DFT results

compound & symmetry & case & functional & remark & result \\
\hline
Ti$_2$Si$_3$ & Fdd2, orthorhombic & - & TM & - & calculated bandgap energy 0.00 eV \\
Fe$_2$SrBaO$_6$ & Fm$\bar{3}$m, cubic & - & SCAN+rVV10 & - & net magnetic moment μ 0.79 μB per atom \\
BaPtAl3 & I4mm & on the lattice of BaPtSi3 & HSE06 & - & lowest zone-centre optic mode frequency (negative when imaginary) 84.58 1/cm \\
CuCaSb & P6$_3$/mmc, hexagonal & - & HSE06 & doubtful & calculated bandgap energy 0.33 eV \\